formula  case  functional  remark  core-level In 3d binding-energy shift (relative to its element's mean in the defect-free film) [eV]
amorphous InGaZnO4  In atom (with a share of the trapped electrons; neighbours O at 2.15, 2.29, 2.32 and 2.40 Å; nearest metal Zn at 2.73 Å; 2.06 Å from the defect) at an O vacancy (charge 0; the missing O was bonded to 2 In, 1 Ga and 1 Zn; nearest metals In at 2.1 Å, Zn at 2.2 Å, In at 2.3 Å, Ga at 2.4 Å and Zn at 3.3 Å)  r2SCAN ΔSCF  not checked against measurements; a learned potential made the glass  -0.53